## α-diarsenic tritelluride, Li replacing As (Li_As), Wyckoff position 4i, 3-fold coordinated by Te, average bond length 2.67 Å
DD-RSH-CAM results
remark: a further charge may be stable; this method missed its lab check
highest stable charge: 0.00 e
lowest stable charge: -2 e

## SiCl2F2 adsorbed on Si-terminated HfSi(210) (axes b < c < a)
optB88-vdW//rev-vdW-DF2 results
remark: the same calculation in rev-vdW-DF2 missed its lab check on binding energies
harmonic free energy of adsorption at 10 Pa (200 °C): 0.60 eV
harmonic free energy of adsorption at 10 Pa (300 °C): 0.84 eV
harmonic free energy of adsorption at 10 Pa (400 °C): 1.07 eV

## ordered Hf0.5Zr0.5O2 (space group Pc), complex of F replacing O and C replacing O (F_O–C_O), polar orthorhombic phase, Hf and Zr in alternate (001) planes, charge -2, spin 1/2, on the O site with 1 Hf and 2 Zr at a mean 2.11 Å and the O site with 2 Hf and 2 Zr at a mean 2.19 Å, about C1 symmetry, nucleus: Zr with 7 O at 2.08 to 2.22 Å, 3.31 Å from the atom with the most spin
r²SCAN on HSE06 geometries results
remark: not checked against measurements
quadrupole coupling eQVzz/h of ⁹¹Zr: 13.9 MHz

## amorphous In-Ga-Zn oxide (In:Ga:Zn = 1:3:6), O atom (bonded to 2 Ga and 1 Zn; 3.45 Å from the defect) at interstitial H (charge -1; as H on metal; nearest metals Zn at 1.6 Å, In at 2.2 Å, Zn at 2.6 Å, Ga at 2.7 Å and Ga at 3.1 Å)
LAK on r²SCAN geometries results
remark: such values missed their lab check; a learned potential made the glass; usually not the lowest form at this charge; includes a lasting rearrangement of the glass
quadrupole coupling C_Q of ¹⁷O: 4.52 MHz

## reaction in which HF2⁻ cleaves the Hf–N bond of HfF3-NH2, a model fragment of an oxidised hafnium nitride surface, in an aqueous medium, explicit solvation by 3 further H2O, 1 mol dm⁻³ etchant, mechanism in which the metal first coordinates the new ligand
PBE0-D3(BJ)/SMD//B3LYP-D4 results
remark: this method missed its lab check; includes the metal's uptake of water; the metal may hold too few waters
Gibbs energy of the product complex relative to the separated reactants (25 °C): -212.8 kJ/mol

## bixbyite diindium trioxide (space group Ia-3), Tc replacing In (Tc_In), charge +1, spin 3/2, on the In site with 6 O at a mean 2.18 Å, about S6 symmetry, nucleus: In with 6 O at 2.12 to 2.22 Å, 3.84 Å from the atom with the most spin, mean of 6 alike
HSE results
remark: the isotropic part lacks core polarization
principal ¹¹⁵In hyperfine value (smallest in size): 14.0 MHz
principal ¹¹⁵In hyperfine value (middle in size): 14.1 MHz
principal ¹¹⁵In hyperfine value (largest in size): 16.2 MHz

## baddeleyite-type hafnium(IV) oxide, complex of Sn replacing Hf and Nb replacing Hf (Sn_Hf–Nb_Hf), charge 0, spin 1/2, about C1 symmetry, nucleus: Nb with 7 O at 1.98 to 2.27 Å, part of the defect and with the most spin
r²SCAN on HSE06 geometries results
net spin on the atom (in its Voronoi cell): 0.723 electrons

## α-cristobalite SiO2(101) with 4.9 single silanols per nm², etch step (*O)SiF3 + HF(g) + H2O(g) → *OH + H2O(g) + SiF4(g) (HF breaking the last Si-O back bond, with H2O as the proton's relay), 1.63 nm² cell
HSE06-D3(BJ)//r²SCAN+rVV10 with a ωB97M-V cluster correction results
remark: r2SCAN+rVV10 missed its lab check on barriers; a barrierless path may exist; a higher saddle may lie on the way; the saddle covers only a later part of the step; the saddle covers only part of the step
activation barrier (from the adsorbed state): 0.56 eV
transition-state energy (relative to the separated reactants): -0.67 eV
reverse barrier (from the adsorbed products): 0.37 eV
overall barrier (largest rise from any state to a later one, desorption included): 1.32 eV

## thermal (non-plasma) ALD of NiSi on Ni/Si-terminated NiSi(010), b < a < c, using Ni(Me-amd)2 and then SiH3CH3, doses: 10 Pa for 2 s then 100 Pa for 10 s, with 5 s purges, Me-amd: N,N'-dimethylacetamidinate
a mean-field microkinetic model on rev-vdW-DF2 (worse than guessing on published processes) results
remark: this model missed its lab check; growth from the precursor alone may be false; the precursor already loosens a ligand as it lands; the model has no sink for the precursor's carbon, so any that stays limits growth; saturation is unsure, as dense layers rebuild the surface; by-products leave only because the model's crowding weakens their binding; self-limited growth, off the film's composition, with solid C favoured; the amount may depend on the film's assumed reach; growth that counts as self-limited may still rise with the dose
net Ni growth per cycle (200 °C): 16 atoms/nm²
net Si growth per cycle (200 °C): 10 atoms/nm²

## amorphous multicomponent oxide with In, Ga and Zn cations in a mole ratio of 2:1:1, O atom (bonded to 1 In, 1 Ga and 2 Zn at 1.95 to 2.17 Å), melt-quench model no. 8, without defects
r²SCAN results
remark: such values missed their lab check; a learned potential made the glass
quadrupole coupling C_Q of ¹⁷O: 3.15 MHz
field-gradient asymmetry η: 0.58

## methylated silica glass (SiCOH) with equal numbers of methyl groups and Si atoms (simulation cell Si22C22O33H66), reaction Si-CH3 + H2S → Si-SH + CH4 of one molecule with one Si-CH3 bond, reactant complex at a single typical site: bond length 1.85 Å, Si under attack with 3 O and 1 C neighbors, departing C with 3 H and 1 Si neighbors at 110°, 111° and 112° to the bond
r²SCAN+rVV10 results
remark: the glass is a bond-switching model
distance from the attacked Si to the leaving C: 1.84 Å
distance from the attacked Si to the molecule's S: 4.88 Å
distance from the molecule's S to the transferred H: 1.35 Å
distance from the leaving C to the transferred H: 3.44 Å

## the aqueous cleavage of the Si-O bond of Si(OH)3-OH by water (helped by HF), 3 further explicit waters, etchant at 1 mol/L, associative path
ωB97M-V/SMD//B3LYP-D4 results
remark: this method missed its lab check
gas-phase electronic part of the Gibbs energy barrier at 25 °C: -3.7 kJ/mol
continuum solvation part of the Gibbs energy barrier at 25 °C: 13.6 kJ/mol
zero-point part of the Gibbs energy barrier at 25 °C: 15.7 kJ/mol
thermal enthalpy part of the Gibbs energy barrier at 25 °C: -5.1 kJ/mol
entropic (-TΔS) part of the Gibbs energy barrier at 25 °C: 62.5 kJ/mol

## Si-O bond cleavage in SiF-O by aqueous HF, at a vertex of the Si6O9 prism on the lateral edge between its two triangles, other vertices bearing H (SiO2 cluster model), plus 3 explicit H2O, etchant conc. 1 M, proceeding associatively on a path other than the lowest found
ωB97M-V/SMD//B3LYP-D4 results
remark: this method missed its lab check
Gibbs energy barrier at 25 °C (largest rise from the reactants or any minimum reached first): 54.8 kJ/mol

## an antiparallel bilayer of GaSe-type AlSe on HfSe2 sliding from AbC AccA to AbC BaaB stacking, sites lettered from the bottom, anions in capitals, strained to a common lattice
LDA results
remark: not checked against measurements
peak interlayer shear stress (out of AbC AccA stacking): 408 MPa

## Fe monomer on W(100)
transition-state theory on RPBE with r²SCAN+rVV10's prefactor results
remark: the same calculation in r2SCAN+rVV10 missed its lab check on barriers
rate per path of hopping in the second easiest direction (25 °C): 2.3e-06 s⁻¹
rate per path of hopping in the second easiest direction (100 °C): 0.011 s⁻¹
rate per path of hopping in the second easiest direction (250 °C): 170 s⁻¹
rate per path of hopping in the second easiest direction (400 °C): 35000 s⁻¹

## BP (F-43m) with Ge on 6.25% of the B sites (2.7×10²¹ cm⁻³), periodic array of neutral dopants, at the undoped r2SCAN lattice, no spin-orbit coupling
LAK on r²SCAN geometries results
remark: not checked against measurements
Fermi level above the conduction band edge (undoped host with as many electrons in rigid bands): 0.460 eV
density of states at the Fermi level (undoped host with as many electrons in rigid bands): 9.4e+21 per eV per cm³

## amorphous In-Ga oxide (In:Ga = 1:1), In atom (bonded to 5 O; 3.64 Å from the defect) at an O vacancy (charge +2; the missing O was bonded to 1 In and 2 Ga; nearest metals Ga at 1.9 Å, Ga at 2.1 Å, In at 2.4 Å, In at 3.4 Å and In at 3.6 Å)
r²SCAN results
remark: not checked against measurements; a learned potential made the glass; without the cell's charged background, about 0.2 eV higher per unit of positive charge; with the core hole its sign may differ
initial-state In 1s binding-energy shift (relative to its element's mean in the defect-free film): 0.38 eV
initial-state In 1s binding-energy shift (relative to the same atom without the defect): 0.08 eV

## aqueous cleavage of the Si-O bond of Si(OH)F2-OH by HF2⁻ with NH4⁺, 3 additional explicit water molecules, 1 M preassociated etchant, associative pathway
LC-ωPBE-D3(BJ)/SMD//B3LYP-D4 results
remark: this method missed its lab check
Gibbs energy of the reactant complex relative to the separated reactants (25 °C): 11.8 kJ/mol
Gibbs energy of the first transition state relative to the separated reactants (Si-F forms and H transfer, 25 °C): 33.1 kJ/mol
Gibbs energy of the first intermediate relative to the separated reactants (adduct, 25 °C): -6.6 kJ/mol
Gibbs energy of the second intermediate relative to the separated reactants (adduct, 25 °C): 8.8 kJ/mol
Gibbs energy of the third transition state relative to the separated reactants (Si-O breaks, 25 °C): 34.6 kJ/mol
Gibbs energy of the product complex relative to the separated reactants (25 °C): -16.1 kJ/mol

## β-Ga2O3 (space group C2/m), As on Ga's site, on the Ga site with 4 O neighbours at a mean 1.84 Å, net spin 0 μB at charge +2 and 1 μB at charge +1
DD-r²SCAN results
remark: one charge is never the lowest (negative U); the host also self-traps holes; from an extrapolated curve; such barriers missed their lab check, and real ones can be far lower
Marcus capture barrier (hole capture at charge +1): 0.49 eV

## amorphous multicomponent oxide with In, Ga and Zn cations in a mole ratio of 4:1:1, O atom (bonded to 4 In; 3.01 Å from the defect) (the higher in shift of 2 such) at an O vacancy with one H 2.9 Å away (charge -1; as H on metal; the missing O was bonded to 3 In and 1 Zn; the metals nearest to the vacant site are In at 1.9 Å, In at 2.1 Å, Zn at 2.2 Å, In at 2.2 Å and In at 3.6 Å)
r²SCAN results
remark: not checked against measurements; a learned potential made the glass; it may ionize in a larger cell; metals trap two of the electrons, and in HSE06 such forms are almost never as stable as charge +1; without the cell's charged background, about 0.2 eV higher per unit of positive charge; with the core hole its sign may differ
initial-state O 1s binding-energy shift (relative to its element's mean in the defect-free film): 0.16 eV
initial-state O 1s binding-energy shift (relative to the same atom without the defect): 0.10 eV

## O vacancy–La complex (2 La in place of 2 neighbouring Hf) near the interface between monoclinic HfO2(001) and amorphous SiO2, d = 0.2 Å from interface 1 into m-HfO2
HISS results
remark: one site in one model; the defect moves or rebonds away from this site; the same calculation in HSE06 missed its lab check
transition level above valence band of monoclinic HfO2 (0/-2): 5.26 eV

## Ge(111) capped by a monolayer of H, one on each topmost Ge, etch step (*Ge)3GeBr + Br(g) → (*Ge)2GeBr2 + *Ge• (Br• breaking the Ge-Ge back bond), 1.25 nm² surface cell
r²SCAN+rVV10 results
remark: this method missed its lab check on barriers; a barrierless path may exist; its electronic state is in doubt; semilocal DFT tends to lower or remove radicals' barriers; the products lie above the transition state; the saddle covers only part of the step; the saddle may be that of another motion
activation barrier (from the start of the path): 0.13 eV
overall barrier (largest rise from any state to a later one): 0.30 eV

## wurtzite GaN (space group P63mc), Mg on Ga's site next to Mn on Ga's site, charge +1, spin 1, about Cs symmetry, nucleus: Ga with 4 N at 1.93 to 2.05 Å, 3.19 Å from the atom with the most spin
HSE results
quadrupole coupling eQVzz/h of ⁶⁹Ga: 28.4 MHz
field-gradient asymmetry η: 0.02
net spin on the atom (in its Voronoi cell): 0.007 electrons
net s spin on the atom (in its PAW sphere): 0.003 electrons
net p spin on the atom (in its PAW sphere): 0.005 electrons
net d spin on the atom (in its PAW sphere): -0.001 electrons

## one N atom on free-standing graphene with a divacancy whose 4 rim atoms each carry one H
r²SCAN+rVV10 results
remark: not checked against measurements
further energy gain over its best ordinary site (at a site where it displaces an atom of the sheet, at coarser settings): 2.43 eV